According to r²SCAN, Ga3 Hf1 Sc1 (space group #63) has an average volume of scandium atoms by Bader partitioning of 12.0 Å³, an average volume of hafnium atoms by Bader partitioning of 16.7 Å³ and an average volume of gallium atoms by Bader partitioning of 20.1 Å³.
At the r2SCAN+rVV10 level, Rb2AuI (space group R-3m) shows a VB1–VB2 splitting of 0.49 eV.